First-principles data

At the r2SCAN meta-GGA level, Sr2CaTeO6 (space group R-3) shows a valence-band hole effective mass within the ab plane of 3.4 m0 and a m_h* (∥ c) of 3.8 m0.
At the r²SCAN+rVV10 level, C9H7NaO7 (space group P-1) shows a m*_h (4° off [1−1−1]) of 1.3 m0 and a hole effective mass at 26° from the b axis of 4.6 m0.
According to r²SCAN+rVV10, C7H5BrO2 (space group C2/c) has a b-axis hole effective mass of 2.1 m0, a hole mass 11° off the a-axis of 4.5 m0 and a m* of holes at 11° from the normal to (001) of 18 m0.
At the r²SCAN+rVV10 level, copper indium ditelluride (space group I-42d) shows a valence-band hole effective mass within the ab plane of 0.47 m0 and a m_h* (∥ c) of 0.50 m0. As measured, CuInTe2 (I-42d) has a hole mass of 0.85 m_e (in the basal plane) and a hole mass of 0.66 m_e (along c, from free carrier effects, infrared reflectivity).
According to r²SCAN+rVV10, C10H12IN3O6S (space group P2_1/m) has a hole effective mass at 2° from the c axis of 2.6 m0, a b-axis hole effective mass of 3.9 m0 and a hole effective mass at 2 degrees from the direction perpendicular to the bc plane of 23 m0.
At the r²SCAN+rVV10 level, AgBr4KNa2 (space group Cmcm) shows a m_h* (∥ c) of 1.5 m0, an effective hole mass parallel to a of 2.0 m0 and a b-axis hole effective mass of 14 m0.
According to r²SCAN+U, NiO8V3 (space group C2) has a hole mass 9° off the a-axis of 6.6 m0, a b-axis hole effective mass of 8.1 m0 and a m* of holes at 9° from the normal to (001) of 39 m0.
At the r2SCAN meta-GGA level, sodium thiocarbonate (space group C2/c) shows a b-axis hole effective mass of 0.90 m0 and a hole effective mass along [101] of 1.3 m0.